Computed values

## TaSiC2 (Pm), -2.25% uniaxial strain along [001]
PBE results
atomic volume: 12.3 Å³ per atom

## AgAuSn2 (P-3m1), at the lattice parameters of AuInSn2
PBE results
electronic density of states near the Fermi level (within about 0.2 eV): 0.448 states/eV per atom
average Fermi velocity: 8.725 10⁵ m/s